formula & symmetry & case & method & remark & surface energy [J m⁻²] \\
\hline
InAg$_{2}$Se$_{2}$S & No. 9 & (010)-oriented surface, 12.5 Å thick layer & r²SCAN+D3(BJ)-ATM & doubtful: it includes the strain energy of another functional's geometry & 0.51 \\